DFT results

O vacancy near the interface of SiO₂ on the polar faces of Al₀.₂₅Ga₀.₇₅N, 2.6 Å deep in a-SiO₂ beyond interface no. 1 (metal-polar Al₀.₂₅Ga₀.₇₅N(0001)), site bound to 2 Si by r2SCAN meta-GGA (remark: one site in one model; the same calculation in HSE06 missed its lab check) -> thermodynamic charge-state transition energy (+2/0) from the valence band top of Al₀.₂₅Ga₀.₇₅N 0.81 eV